Relaxed structures from a DFT study of these cases:
- C on Si's site with added H near the interface of SiO2 on 4H-SiC(11-20)
- C on Si's site near the interface of SiO2 on 4H-SiC(11-20)

They can include metastable forms and reference structures, such as a clean host or a free molecule. Learned potentials proposed many of the starting structures, and made any amorphous part.

A periodic cell (C81H5O57Si105, charge -3), relaxed in r2SCAN:
248
Lattice="10.6618 0 0 0 10.0772 0 0.455 0.5969 26.1351" pbc="T T T"
C 8.11 2.105 0.507
Si 2.812 0.143 0.631
C 2.836 2.068 0.578
C 6.401 9.525 0.588
Si 8.114 0.198 0.704
Si 4.576 5.183 0.73
C 4.544 7.062 0.673
C 10.045 7.218 0.727
Si 6.327 7.632 0.667
C 1.089 9.508 0.744
Si 1.033 2.622 0.767
Si 6.335 2.713 0.769
C 0.936 4.519 0.759
C 6.34 4.585 0.802
Si 9.923 5.346 0.776
Si 1.167 7.662 0.902
Si 5.449 0.119 2.144
Si 9.033 2.718 2.13
Si 0.136 0.16 2.215
C 0.132 2.041 2.248
C 5.473 2.019 2.247
Si 3.707 2.653 2.188
C 3.687 4.536 2.233
C 9.034 4.607 2.249
C 7.269 7.099 2.198
Si 9.039 7.763 2.228
C 3.678 9.601 2.185
C 9.016 9.648 2.21
Si 1.914 5.15 2.282
Si 7.255 5.218 2.297
Si 3.731 7.71 2.265
C 1.982 7.019 2.368
Si 2.806 0.147 3.736
C 2.807 2.04 3.732
C 8.148 2.074 3.703
Si 6.375 7.73 3.742
C 1.03 9.593 3.75
C 6.36 9.61 3.714
Si 8.129 0.18 3.759
Si 1.026 2.662 3.787
Si 6.363 2.666 3.773
C 1.022 4.543 3.803
C 6.358 4.559 3.79
Si 4.584 5.187 3.779
Si 9.915 5.199 3.794
C 4.612 7.082 3.774
C 9.912 7.099 3.763
Si 1.035 7.707 3.826
Si 0.141 0.14 5.302
Si 5.479 0.154 5.281
C 0.142 2.036 5.311
C 5.477 2.044 5.297
Si 3.699 2.663 5.288
Si 9.029 2.674 5.284
C 3.697 4.552 5.302
C 9.027 4.562 5.311
Si 1.923 5.185 5.329
Si 7.249 5.196 5.318
C 1.926 7.078 5.334
C 7.253 7.092 5.282
Si 3.702 7.708 5.306
Si 9.026 7.719 5.303
C 3.697 9.596 5.282
C 9.022 9.607 5.284
C 2.809 2.039 6.821
C 8.139 2.043 6.819
Si 6.361 2.666 6.843
C 6.364 4.555 6.834
Si 4.591 5.185 6.844
Si 9.921 5.189 6.85
C 4.591 7.08 6.829
C 9.92 7.084 6.829
Si 6.368 7.71 6.83
C 1.032 9.595 6.839
C 6.358 9.595 6.82
Si 2.813 10.221 6.836
Si 8.133 10.226 6.829
Si 1.032 2.663 6.856
C 1.035 4.552 6.852
Si 1.035 7.707 6.858
C 7.261 7.078 8.342
C 5.475 2.036 8.37
C 10.802 2.04 8.389
Si 3.699 2.66 8.371
Si 9.025 2.665 8.378
C 3.703 4.549 8.37
C 9.033 4.552 8.366
Si 1.928 5.182 8.395
Si 7.255 5.183 8.378
C 1.93 7.079 8.379
Si 3.71 7.701 8.377
Si 9.031 7.704 8.37
C 3.695 9.588 8.366
C 9.025 9.594 8.364
Si 5.473 10.217 8.377
Si 10.802 10.223 8.386
C 2.801 2.03 9.894
C 8.137 2.035 9.908
Si 1.03 2.665 9.943
Si 6.357 2.666 9.928
C 1.034 4.55 9.92
C 6.387 4.552 9.892
Si 4.613 5.171 9.916
Si 9.918 5.179 9.912
C 4.608 7.07 9.893
C 9.935 7.075 9.889
Si 1.045 7.699 9.921
Si 6.383 7.697 9.891
C 1.024 9.593 9.92
C 6.36 9.583 9.906
Si 2.806 10.213 9.91
Si 8.133 10.216 9.914
C 5.457 1.998 11.437
Si 3.705 2.66 11.424
C 3.7 4.541 11.425
C 9.049 4.545 11.436
C 1.96 7.072 11.434
C 7.284 7.077 11.388
Si 3.733 7.681 11.443
Si 9.05 7.693 11.434
C 3.687 9.568 11.438
C 9.018 9.586 11.438
C 10.798 2.051 11.5
Si 9.016 2.664 11.46
Si 1.958 5.177 11.455
Si 7.246 5.164 11.511
Si 5.457 10.209 11.457
Si 10.789 10.228 11.47
C 2.781 2.021 12.924
C 6.329 4.467 12.887
Si 9.991 5.189 12.936
C 4.663 7.013 12.946
C 10.002 7.07 12.934
C 8.105 1.998 12.979
Si 6.347 2.694 12.989
C 1.128 4.591 13.027
Si 4.675 5.116 12.971
Si 1.081 7.719 12.967
Si 6.428 7.66 12.955
C 1.018 9.594 12.997
C 6.306 9.59 13.007
Si 2.786 10.218 12.962
Si 8.084 10.179 12.98
Si 1.055 2.692 13.059
C 7.401 6.944 14.284
Si 3.622 2.616 14.449
Si 9.018 2.666 14.416
Si 3.814 7.681 14.414
C 8.997 9.471 14.433
C 9.229 4.489 14.452
H 8.201 4.879 14.471
C 2.036 7.208 14.504
Si 9.034 7.582 14.457
C 3.714 9.537 14.454
Si 10.692 10.157 14.504
C 10.762 1.961 14.574
C 5.411 2.056 14.558
C 3.762 4.52 14.558
Si 2.031 5.317 14.574
Si 5.455 10.213 14.594
H 8.495 9.799 15.352
C 6.704 6.655 15.453
H 2.933 2.142 15.665
O 2.928 9.615 15.702
O 5.69 2.857 15.775
O 9.744 6.853 15.814
Si 5.1 4.411 15.883
O 1.054 5.028 15.85
O 6.449 5.327 15.866
Si 10.093 5.254 15.882
Si 1.766 8.421 15.926
O 0.487 9.413 15.896
O 8.495 2.28 15.956
O 0.384 2.373 15.985
O 4.303 7.411 16.01
O 6.059 9.457 15.953
Si 5.845 7.882 16.388
Si 9.727 2.771 16.906
O 9.668 4.384 17.216
O 4.385 4.576 17.357
O 1.703 7.676 17.365
O 6.32 7.686 17.936
O 9.715 2.043 18.335
Si 4.52 4.237 18.903
Si 1.737 7.879 18.945
O 8.486 8.985 19.033
O 4.172 2.684 19.202
Si 6.967 8.412 19.206
O 3.336 8.09 19.276
O 0.574 8.97 19.335
O 6.042 4.466 19.393
O 5.797 9.504 19.547
O 3.536 5.105 19.845
O 1.382 6.576 19.849
Si 9.278 2.149 19.874
O 3.358 10.426 19.883
O 7.728 2.554 20.042
Si 4.291 9.148 20.047
Si 9.784 9.261 20.005
O 1.736 2.327 20.186
Si 3.278 1.881 20.258
O 7.081 7.385 20.432
O 9.644 0.714 20.499
Si 6.878 3.802 20.603
O 10.078 3.245 20.745
Si 2.383 5.715 20.788
O 7.767 4.99 21.235
Si 0.904 3.108 21.323
O 9.697 8.415 21.377
O 1.509 4.583 21.521
O 4.5 8.65 21.564
Si 7.163 6.408 21.698
O 3.732 2.016 21.799
O 5.912 3.335 21.79
O 3.042 6.551 22.008
O 5.652 6.316 22.278
Si 4.389 7.317 22.459
O 0.993 2.324 22.75
Si 5.055 2.305 22.663
O 8.153 6.983 22.836
Si 8.996 8.364 22.829
O 5.913 0.975 22.925
O 7.978 9.584 23.096
Si 7.191 0.682 23.888
O 8.099 2.033 23.897
O 10.163 8.311 23.946
O 4.388 7.811 23.977
O 4.604 2.94 24.059
O 10.057 3.774 24.053
Si 0.875 3.127 24.158
O 2.259 3.988 24.315
O 7.605 4.557 24.419
Si 8.654 3.3 24.75
Si 3.66 3.661 25.14
O 6.478 10.48 25.331
Si 3.949 8.325 25.427
Si 10.311 8.981 25.408
O 4.312 5.102 25.536
Si 7.764 5.794 25.5
O 7.427 7.411 25.457
O 0.979 9.945 25.505
O 3.866 9.965 25.475
O 9.149 10.11 25.506
O 0.781 2.439 25.62
H 6.031 2.879 25.733
O 9.377 5.655 25.667
O 2.455 7.722 25.715
H 1.922 5.516 26.03

A periodic cell (C81H5O57Si105, charge -3), relaxed in r2SCAN:
248
Lattice="10.6618 0 0 0 10.0772 0 0.455 0.5969 26.1351" pbc="T T T"
C 8.122 2.11 0.514
Si 2.818 0.148 0.629
C 2.847 2.072 0.587
C 6.418 9.53 0.593
Si 8.13 0.203 0.71
Si 4.586 5.185 0.726
C 4.553 7.066 0.653
C 10.057 7.222 0.735
Si 6.336 7.638 0.668
C 1.095 9.512 0.732
Si 1.049 2.634 0.784
Si 6.345 2.718 0.777
C 0.95 4.528 0.765
C 6.352 4.59 0.813
Si 9.936 5.352 0.785
Si 1.182 7.668 0.893
Si 5.46 0.121 2.147
Si 9.048 2.728 2.137
Si 0.154 0.171 2.212
Si 3.717 2.664 2.196
C 3.699 4.547 2.237
C 7.278 7.107 2.204
Si 9.048 7.773 2.234
C 3.688 9.61 2.183
C 9.029 9.66 2.217
C 5.483 2.027 2.258
C 0.145 2.051 2.26
C 9.047 4.616 2.257
Si 1.925 5.163 2.287
Si 7.268 5.228 2.306
Si 3.746 7.722 2.256
C 1.991 7.033 2.368
Si 2.815 0.164 3.732
C 2.821 2.056 3.746
C 8.161 2.088 3.712
Si 6.379 7.747 3.742
C 1.041 9.609 3.749
C 6.371 9.625 3.723
Si 8.138 0.197 3.769
Si 1.04 2.678 3.796
Si 6.376 2.682 3.782
C 1.034 4.559 3.812
C 6.37 4.574 3.803
Si 4.596 5.205 3.782
Si 9.926 5.216 3.799
C 4.615 7.098 3.776
C 9.917 7.113 3.77
Si 1.039 7.726 3.83
Si 0.152 0.151 5.303
Si 5.495 0.177 5.286
C 0.155 2.053 5.323
C 5.492 2.066 5.315
Si 3.714 2.684 5.297
Si 9.042 2.694 5.288
C 3.714 4.573 5.315
C 9.037 4.581 5.321
Si 1.938 5.208 5.332
Si 7.259 5.216 5.328
C 1.931 7.098 5.34
C 7.256 7.113 5.297
Si 3.706 7.73 5.304
Si 9.036 7.743 5.308
C 3.707 9.618 5.29
C 9.034 9.626 5.293
Si 2.822 0.171 6.845
Si 8.143 0.174 6.826
C 2.824 2.066 6.839
C 8.153 2.068 6.832
Si 9.935 5.215 6.847
C 4.593 7.107 6.835
C 9.92 7.109 6.844
Si 6.368 7.738 6.84
C 6.368 9.62 6.832
Si 1.046 2.689 6.861
Si 6.376 2.69 6.854
C 1.05 4.579 6.862
C 6.377 4.58 6.862
Si 4.602 5.214 6.852
Si 1.036 7.738 6.851
C 1.042 9.622 6.85
C 0.157 2.072 8.405
C 5.486 2.063 8.396
Si 3.709 2.691 8.384
Si 9.043 2.694 8.375
C 3.717 4.58 8.394
C 9.052 4.582 8.374
Si 1.943 5.215 8.394
Si 7.272 5.215 8.39
C 1.93 7.111 8.388
C 7.26 7.109 8.372
Si 3.712 7.737 8.372
Si 9.034 7.736 8.376
C 3.704 9.621 8.384
C 9.034 9.624 8.377
Si 5.479 10.24 8.381
Si 0.156 10.257 8.391
C 2.821 2.068 9.924
C 8.148 2.067 9.913
Si 1.048 2.698 9.949
Si 6.371 2.69 9.94
C 1.069 4.585 9.938
C 6.389 4.578 9.927
Si 4.617 5.212 9.931
Si 9.949 5.217 9.896
C 4.599 7.106 9.9
C 9.936 7.111 9.904
Si 1.047 7.739 9.923
Si 6.375 7.74 9.903
C 1.034 9.629 9.934
C 6.362 9.628 9.93
Si 2.815 10.25 9.92
Si 8.143 10.25 9.916
Si 9.031 2.693 11.447
C 9.066 4.579 11.411
Si 7.293 5.217 11.446
C 7.287 7.11 11.423
Si 3.713 7.728 11.427
Si 9.055 7.743 11.44
C 5.481 2.079 11.501
C 10.807 2.087 11.512
Si 3.707 2.694 11.459
C 3.759 4.575 11.489
Si 1.975 5.221 11.475
C 1.938 7.115 11.455
C 3.692 9.619 11.473
C 9.025 9.627 11.45
Si 5.468 10.251 11.487
Si 10.798 10.264 11.472
Si 9.978 5.241 12.907
C 4.646 7.057 12.904
C 8.109 2.029 12.973
C 2.779 2.062 12.96
C 1.103 4.629 13.026
C 9.95 7.118 12.977
Si 6.403 7.684 12.974
Si 1.056 7.764 12.993
C 1.006 9.64 13.02
C 6.327 9.6 13.015
Si 8.087 10.207 12.982
Si 2.786 10.262 13.01
Si 1.047 2.734 13.071
Si 6.374 2.708 13.058
C 6.516 4.622 13.065
Si 4.668 5.187 13.053
C 7.447 5.24 14.246
C 8.969 4.657 14.344
Si 8.966 2.763 14.399
C 7.267 6.852 14.445
Si 3.818 7.728 14.374
Si 3.631 2.63 14.49
C 2.036 7.238 14.512
Si 8.957 7.636 14.505
C 8.954 9.505 14.467
C 3.726 9.575 14.495
Si 10.662 10.203 14.512
C 10.706 2.043 14.581
C 5.439 2.102 14.637
C 3.722 4.545 14.613
Si 1.98 5.352 14.57
Si 5.525 10.132 14.681
H 7.045 4.846 15.159
H 8.441 9.864 15.367
H 2.936 2.14 15.698
O 4.553 7.284 15.748
O 5.704 3.005 15.799
O 0.892 5.043 15.751
Si 9.943 5.313 15.834
O 9.677 6.922 15.846
O 6.227 9.141 15.764
O 3.01 9.536 15.799
O 8.44 2.353 15.925
Si 1.765 8.433 15.942
O 0.523 9.477 15.886
O 0.327 2.403 16.007
Si 6.208 7.274 16.038
Si 4.899 4.462 16.095
O 5.993 5.57 16.466
Si 9.659 2.808 16.911
O 9.555 4.427 17.157
O 1.655 7.623 17.339
O 4.015 4.311 17.466
O 6.99 7.51 17.494
O 9.642 2.092 18.333
Si 1.731 7.766 18.934
Si 7.133 8.18 18.924
Si 4.446 4.112 18.99
O 8.586 8.926 19.023
O 3.332 7.912 19.223
O 5.808 9.122 19.159
O 6.019 4.323 19.317
O 4.159 2.58 19.375
O 0.641 8.905 19.362
O 3.472 10.285 19.75
O 1.367 6.452 19.824
Si 9.273 2.116 19.899
Si 4.367 8.969 19.871
O 3.597 5.069 19.961
Si 9.844 9.217 20.011
O 7.715 2.454 20.122
O 7.139 7.176 20.199
Si 3.272 1.667 20.329
O 1.728 2.121 20.27
O 9.709 0.681 20.463
Si 6.809 3.704 20.593
O 10.109 3.205 20.745
Si 2.385 5.668 20.824
O 7.697 4.878 21.245
Si 0.923 3.012 21.352
O 9.758 8.401 21.396
O 4.614 8.595 21.423
O 1.564 4.479 21.531
Si 7.152 6.357 21.583
O 5.765 3.257 21.726
O 3.705 1.717 21.88
O 3.008 6.594 22.001
O 5.645 6.308 22.19
Si 4.402 7.327 22.401
Si 5.019 2.2 22.677
O 8.119 6.981 22.719
O 0.981 2.272 22.8
Si 9.001 8.332 22.817
O 5.97 0.942 22.938
O 8.021 9.577 23.098
Si 7.245 0.673 23.904
O 8.138 2.035 23.899
O 4.394 7.86 23.913
O 10.133 8.248 23.971
O 4.584 2.892 24.051
O 10.076 3.789 24.066
Si 0.881 3.12 24.182
O 2.267 3.978 24.321
O 7.619 4.561 24.426
Si 8.672 3.307 24.759
Si 3.673 3.647 25.141
O 6.507 10.493 25.338
Si 3.965 8.335 25.394
Si 10.31 8.968 25.409
O 4.338 5.088 25.526
Si 7.776 5.793 25.511
O 7.442 7.411 25.454
O 0.98 9.935 25.488
O 3.881 9.974 25.468
O 9.155 10.108 25.506
O 0.785 2.443 25.646
H 6.038 2.891 25.738
O 9.388 5.657 25.678
O 2.473 7.728 25.701
H 1.937 5.521 26.034

A periodic cell (C81H5O57Si105, charge +1), relaxed in r2SCAN:
248
Lattice="10.6618 0 0 0 10.0772 0 0.455 0.5969 26.1351" pbc="T T T"
C 8.098 2.115 0.518
Si 2.798 0.161 0.62
C 2.818 2.083 0.585
C 6.411 9.521 0.608
Si 8.112 0.213 0.706
Si 4.567 5.191 0.715
C 4.547 7.081 0.652
C 10.044 7.223 0.733
Si 6.339 7.625 0.656
Si 1.014 2.636 0.764
Si 6.324 2.725 0.766
C 0.928 4.532 0.778
C 6.332 4.597 0.812
Si 9.917 5.353 0.779
C 1.081 9.516 0.755
Si 1.171 7.67 0.88
Si 9.015 2.73 2.132
Si 0.119 0.172 2.222
Si 5.442 0.151 2.159
Si 3.693 2.671 2.185
C 3.68 4.554 2.24
C 7.263 7.109 2.219
Si 3.713 7.714 2.245
Si 9.04 7.772 2.227
C 3.668 9.619 2.197
C 9.007 9.659 2.226
C 5.457 2.039 2.26
C 0.115 2.057 2.261
C 9.022 4.622 2.265
Si 1.906 5.164 2.286
Si 7.243 5.224 2.305
C 1.976 7.034 2.368
Si 2.796 0.168 3.749
C 2.791 2.06 3.747
C 8.13 2.088 3.723
C 6.351 9.616 3.727
Si 8.122 0.195 3.756
Si 1.008 2.68 3.794
Si 6.347 2.682 3.784
C 1.012 4.562 3.819
C 6.344 4.572 3.816
Si 4.572 5.199 3.781
Si 9.905 5.213 3.802
C 4.605 7.1 3.775
C 9.909 7.115 3.781
Si 1.03 7.719 3.819
Si 6.373 7.732 3.761
C 1.022 9.609 3.766
Si 0.129 0.167 5.309
Si 5.459 0.166 5.286
C 0.126 2.058 5.333
C 5.46 2.059 5.325
Si 3.681 2.682 5.3
Si 9.013 2.692 5.292
C 3.683 4.572 5.324
C 9.014 4.579 5.333
Si 1.908 5.202 5.338
Si 7.237 5.207 5.337
C 1.916 7.097 5.349
C 7.247 7.103 5.311
Si 3.693 7.723 5.306
Si 9.018 7.733 5.312
C 3.683 9.612 5.3
C 9.008 9.624 5.303
Si 2.794 0.165 6.844
Si 8.123 0.17 6.841
C 8.124 2.064 6.846
C 4.579 7.098 6.847
Si 6.353 7.726 6.84
C 6.346 9.614 6.84
C 2.794 2.06 6.854
Si 1.016 2.684 6.869
Si 6.346 2.684 6.864
C 1.018 4.572 6.878
C 6.349 4.573 6.878
Si 4.574 5.202 6.858
Si 9.905 5.207 6.859
C 9.908 7.103 6.855
Si 1.023 7.725 6.866
C 1.016 9.613 6.858
C 5.458 2.06 8.418
C 10.789 2.062 8.422
Si 3.68 2.68 8.398
Si 9.011 2.685 8.389
C 3.686 4.569 8.405
C 9.017 4.573 8.398
Si 1.912 5.203 8.405
Si 7.241 5.203 8.405
C 1.914 7.099 8.405
C 7.244 7.1 8.383
Si 3.688 7.722 8.375
Si 9.019 7.725 8.383
C 3.68 9.611 8.395
C 9.01 9.614 8.388
Si 5.456 10.244 8.384
Si 10.788 10.245 8.395
C 8.121 2.058 9.939
Si 4.576 5.196 9.934
Si 9.915 5.202 9.919
C 4.583 7.094 9.909
C 9.919 7.097 9.921
Si 1.026 7.725 9.929
Si 6.359 7.725 9.906
C 1.011 9.616 9.945
C 6.34 9.616 9.934
Si 2.787 10.241 9.935
Si 8.121 10.242 9.921
C 2.791 2.055 9.951
Si 1.016 2.684 9.966
Si 6.343 2.68 9.962
C 1.03 4.572 9.954
C 6.35 4.568 9.963
C 9.028 4.564 11.45
C 7.282 7.091 11.425
Si 3.689 7.718 11.42
Si 9.046 7.731 11.446
C 5.453 2.074 11.54
C 10.787 2.072 11.542
Si 3.669 2.665 11.495
Si 9.008 2.677 11.471
C 3.695 4.548 11.49
Si 1.912 5.203 11.489
Si 7.266 5.203 11.473
C 1.921 7.1 11.471
C 3.671 9.608 11.494
C 9.007 9.615 11.464
Si 5.446 10.242 11.477
Si 10.784 10.254 11.482
C 4.638 7.026 12.888
Si 6.385 7.681 12.928
C 2.777 2.048 13.049
C 8.077 2.023 13.004
Si 4.612 5.164 12.996
Si 9.883 5.224 12.97
C 9.948 7.102 12.994
Si 1.054 7.745 13.007
C 0.989 9.623 13.034
C 6.316 9.567 12.996
Si 2.765 10.23 13.047
Si 8.079 10.203 12.993
Si 1.018 2.71 13.107
Si 6.348 2.7 13.103
C 1.029 4.605 13.056
C 6.456 4.64 13.123
Si 8.907 2.766 14.442
C 7.251 5.293 14.377
C 7.263 6.924 14.435
Si 3.803 7.624 14.354
C 8.795 4.679 14.453
C 2.036 7.186 14.548
Si 8.996 7.641 14.501
C 3.73 9.444 14.539
C 8.949 9.502 14.487
Si 10.658 10.207 14.525
C 10.653 2.055 14.611
Si 3.652 2.645 14.583
C 3.698 4.573 14.609
Si 1.892 5.318 14.584
Si 5.461 10.129 14.569
C 5.43 1.965 14.657
H 8.467 9.88 15.396
O 6.511 4.926 15.584
O 4.802 6.931 15.724
H 2.958 2.182 15.802
O 0.805 5.025 15.758
O 6.178 9.256 15.795
Si 4.899 5.132 15.891
Si 9.86 5.316 15.908
O 9.64 6.936 15.875
O 3.123 9.356 15.892
O 0.594 9.495 15.869
O 8.397 2.334 15.978
O 0.287 2.398 16.028
O 5.7 2.434 16.007
Si 6.403 7.649 15.952
Si 1.763 8.382 15.992
H 6.664 2.484 16.153
Si 9.644 2.791 16.974
O 9.507 4.41 17.215
O 4.527 4.868 17.409
O 6.978 7.332 17.425
O 1.613 7.55 17.353
O 9.633 2.045 18.361
Si 7.171 8.048 18.91
O 8.586 8.846 18.943
Si 4.6 4.366 18.953
Si 1.696 7.795 18.955
O 5.842 8.952 19.05
O 3.903 2.941 19.152
O 3.249 8.154 19.184
O 0.582 8.903 19.328
O 6.153 4.284 19.355
O 3.91 0.46 19.556
O 1.423 6.468 19.842
Si 4.423 9.053 19.818
Si 9.32 2.097 19.949
O 3.821 5.423 19.872
Si 9.797 9.184 19.998
Si 3.345 1.81 20.158
O 1.736 1.937 20.209
O 7.775 2.438 20.203
O 7.212 7.05 20.16
O 9.669 0.633 20.475
O 10.216 3.185 20.724
Si 6.896 3.696 20.677
Si 2.512 5.707 20.785
Si 1.048 2.945 21.283
O 1.84 4.354 21.329
O 7.771 4.865 21.34
O 9.687 8.368 21.375
O 4.606 8.649 21.369
Si 7.188 6.339 21.618
O 3.746 1.872 21.72
O 5.825 3.289 21.784
O 3.029 6.619 22.021
O 5.663 6.365 22.167
Si 4.42 7.385 22.374
Si 4.998 2.23 22.659
O 1.051 2.299 22.775
O 8.111 6.991 22.767
Si 8.979 8.351 22.825
O 5.882 0.93 22.966
O 7.974 9.576 23.119
Si 7.172 0.661 23.912
O 8.059 2.023 23.922
O 4.413 7.926 23.891
O 4.51 2.889 24.035
O 10.036 3.748 24.025
O 10.139 8.293 23.955
Si 0.86 3.127 24.154
O 2.215 4.032 24.339
O 7.589 4.558 24.431
Si 8.639 3.296 24.738
Si 3.628 3.67 25.122
Si 3.961 8.358 25.373
Si 10.301 8.983 25.402
O 6.464 10.463 25.372
O 4.316 5.096 25.528
Si 7.768 5.79 25.502
O 7.451 7.415 25.466
O 0.967 9.957 25.527
O 3.868 9.996 25.482
O 9.145 10.114 25.521
O 0.759 2.452 25.629
H 6.005 2.877 25.741
O 9.379 5.639 25.674
O 2.474 7.745 25.697
H 1.91 5.527 26.043

A periodic cell (C81H5O57Si105, charge +3), relaxed in r2SCAN:
248
Lattice="10.6618 0 0 0 10.0772 0 0.455 0.5969 26.1351" pbc="T T T"
C 8.084 2.14 0.515
Si 2.797 0.199 0.6
C 2.806 2.111 0.577
Si 6.325 7.637 0.648
C 6.399 9.541 0.591
Si 8.111 0.247 0.703
Si 1 2.658 0.742
Si 6.309 2.749 0.748
Si 4.55 5.214 0.697
C 4.531 7.103 0.65
C 10.03 7.243 0.737
C 1.064 9.545 0.737
C 0.913 4.556 0.771
C 6.316 4.62 0.802
Si 9.897 5.371 0.767
Si 1.153 7.674 0.882
Si 8.998 2.749 2.121
Si 0.104 0.194 2.236
Si 5.436 0.181 2.154
Si 3.676 2.696 2.17
C 3.668 4.58 2.234
C 7.255 7.128 2.216
Si 3.709 7.736 2.236
Si 9.028 7.79 2.231
C 3.656 9.64 2.184
C 8.997 9.68 2.227
C 0.104 2.076 2.252
C 5.445 2.065 2.254
C 9.01 4.64 2.262
Si 1.888 5.184 2.275
Si 7.224 5.242 2.292
C 1.97 7.059 2.37
Si 2.797 0.193 3.749
C 2.783 2.082 3.74
C 8.12 2.109 3.72
C 6.342 9.636 3.717
Si 8.114 0.219 3.763
Si 0.999 2.702 3.784
Si 6.333 2.706 3.776
C 1.004 4.582 3.816
C 6.335 4.593 3.813
Si 4.558 5.223 3.772
Si 9.891 5.232 3.798
C 4.596 7.12 3.77
C 9.902 7.133 3.779
Si 1.025 7.737 3.827
Si 6.366 7.75 3.761
C 1.018 9.629 3.759
Si 0.125 0.19 5.317
Si 5.456 0.188 5.292
C 0.119 2.076 5.327
C 5.456 2.078 5.323
Si 3.675 2.705 5.29
Si 9.005 2.715 5.289
C 3.68 4.592 5.32
C 9.009 4.598 5.334
Si 1.903 5.222 5.336
Si 7.229 5.229 5.335
C 1.914 7.116 5.349
C 7.242 7.123 5.308
Si 3.692 7.742 5.308
Si 9.014 7.75 5.319
C 3.682 9.631 5.293
C 9.005 9.641 5.298
Si 2.795 0.185 6.845
C 2.793 2.078 6.841
C 8.123 2.081 6.845
C 4.578 7.118 6.842
Si 6.353 7.745 6.845
C 6.346 9.633 6.835
Si 8.122 0.19 6.852
Si 1.014 2.705 6.863
Si 6.345 2.708 6.861
C 1.019 4.59 6.877
C 6.35 4.593 6.881
Si 4.572 5.225 6.854
Si 9.903 5.227 6.862
C 9.907 7.122 6.854
Si 1.023 7.741 6.873
C 1.016 9.63 6.851
Si 5.457 0.191 8.39
C 5.461 2.084 8.415
C 10.789 2.076 8.414
Si 3.682 2.705 8.381
Si 9.014 2.706 8.39
C 3.692 4.59 8.4
C 9.02 4.591 8.402
Si 1.913 5.222 8.408
Si 7.246 5.229 8.411
C 1.914 7.116 8.403
C 7.244 7.122 8.382
Si 3.689 7.74 8.379
Si 9.02 7.743 8.392
C 3.683 9.629 8.382
C 9.011 9.631 8.387
Si 10.787 10.262 8.401
C 2.796 2.07 9.919
C 8.124 2.075 9.938
Si 4.592 5.224 9.928
Si 9.915 5.219 9.932
C 4.586 7.115 9.905
C 9.915 7.113 9.925
Si 1.025 7.736 9.937
Si 6.357 7.753 9.907
C 1.012 9.629 9.939
C 6.341 9.643 9.932
Si 2.788 10.256 9.927
Si 8.122 10.26 9.932
Si 1.016 2.699 9.959
Si 6.356 2.713 9.959
C 1.032 4.582 9.955
C 6.369 4.599 9.979
Si 3.679 2.687 11.45
C 7.276 7.141 11.432
Si 3.681 7.733 11.423
C 5.471 2.115 11.539
C 10.778 2.079 11.528
Si 9.005 2.696 11.476
C 3.715 4.566 11.463
C 9.033 4.581 11.476
Si 1.939 5.21 11.485
Si 7.279 5.265 11.497
C 1.918 7.102 11.464
Si 9.053 7.744 11.465
C 3.677 9.621 11.465
C 9.004 9.629 11.471
Si 5.443 10.279 11.48
Si 10.78 10.257 11.491
C 2.752 2.02 12.93
C 4.61 7.061 12.898
Si 6.341 7.759 12.906
C 8.092 2.047 13.029
Si 4.537 5.198 13.007
Si 10.003 5.199 12.967
C 9.942 7.076 13.003
Si 1.065 7.725 13.023
C 0.992 9.594 13.019
C 6.291 9.633 13.014
Si 2.759 10.223 13.008
Si 8.075 10.21 13.012
Si 1.028 2.697 13.083
Si 6.354 2.733 13.123
C 1.121 4.601 13.06
C 6.414 4.729 13.162
C 6.718 5.57 14.371
Si 3.836 7.692 14.418
Si 3.56 2.581 14.457
Si 9.049 2.651 14.471
C 9.307 4.473 14.497
C 7.137 6.988 14.453
C 2.067 7.198 14.542
Si 8.986 7.574 14.525
C 3.706 9.536 14.52
C 8.937 9.453 14.485
Si 10.679 10.125 14.538
C 10.763 1.931 14.617
C 5.374 2.049 14.638
C 3.715 4.487 14.583
Si 2.002 5.32 14.622
Si 5.457 10.209 14.626
H 8.296 4.813 14.678
H 8.477 9.841 15.402
O 6.349 5.129 15.55
H 2.883 2.091 15.673
O 9.643 6.81 15.847
O 4.715 7.249 15.758
O 6.224 9.4 15.835
O 3.021 9.488 15.819
O 5.525 2.738 15.912
O 1.067 5.043 15.917
O 0.513 9.377 15.893
O 8.467 2.295 15.972
O 0.355 2.357 16.009
Si 4.945 4.293 15.969
Si 10.114 5.233 15.975
Si 6.258 7.764 16.026
Si 1.774 8.373 16.003
Si 9.698 2.734 16.978
O 9.643 4.355 17.257
O 4.51 4.715 17.427
O 6.95 7.398 17.434
O 1.668 7.553 17.368
O 9.667 1.978 18.36
Si 7.18 8.068 18.933
Si 4.597 4.318 19.006
Si 1.728 7.784 18.974
O 8.613 8.832 18.958
O 5.867 8.992 19.105
O 3.943 2.88 19.226
O 3.291 8.091 19.219
O 0.617 8.903 19.341
O 6.157 4.297 19.383
O 3.844 10.484 19.593
Si 4.433 9.031 19.849
Si 9.323 2.07 19.941
O 3.799 5.386 19.883
O 1.415 6.461 19.855
Si 9.827 9.177 20.004
Si 3.322 1.767 20.202
O 1.719 1.934 20.223
O 7.778 2.423 20.188
O 7.214 7.048 20.172
O 9.677 0.619 20.504
O 10.197 3.181 20.715
Si 6.909 3.679 20.681
Si 2.497 5.694 20.797
Si 1.024 2.947 21.279
O 1.816 4.352 21.36
O 7.774 4.845 21.368
O 9.712 8.351 21.381
O 4.621 8.637 21.404
Si 7.191 6.324 21.622
O 3.715 1.833 21.767
O 5.827 3.254 21.78
O 3.032 6.598 22.037
O 5.67 6.343 22.192
Si 4.424 7.361 22.379
Si 4.987 2.217 22.659
O 1.019 2.297 22.778
O 8.111 6.984 22.782
Si 8.985 8.339 22.812
O 5.868 0.914 22.983
O 7.991 9.572 23.134
Si 7.173 0.659 23.889
O 8.055 2.024 23.928
O 4.411 7.908 23.904
O 4.516 2.896 24.041
O 10.024 3.781 24.032
O 10.138 8.291 23.964
Si 0.844 3.142 24.136
O 2.199 4.046 24.339
O 7.566 4.567 24.429
Si 8.625 3.314 24.713
Si 3.619 3.691 25.095
Si 3.949 8.374 25.357
Si 10.279 8.981 25.397
O 6.472 10.469 25.373
O 4.297 5.117 25.521
Si 7.75 5.814 25.477
O 7.438 7.441 25.463
O 3.851 10.015 25.473
O 9.156 10.139 25.534
O 0.742 2.467 25.622
O 0.954 9.985 25.554
H 5.992 2.884 25.731
O 9.359 5.67 25.668
O 2.454 7.776 25.7
H 1.891 5.548 26.031
